Simulation summary

aluminium fluoride, knocked-on fluorine atom, α-AlF$_3$, CN = 2 (Al), 176 atoms, 0 K, knock-on ~3° off a bond direction, heading into the bonded neighbour, 3° from the closest bond, θ$_c$ = 124°, miss distance 0.1 Å to the Al atom 1.8 Å in front, one MD run with 56.3 eV PKA energy by r²SCAN molecular dynamics → number of surviving Al vacancies 0.00, number of surviving F vacancies 1, number of displaced atoms remaining (interstitial, off-site or antisite) 1, number of replacement atoms (excluding antisites) 1, final PKA distance d$_{final}$ from its starting site 0.2 angstrom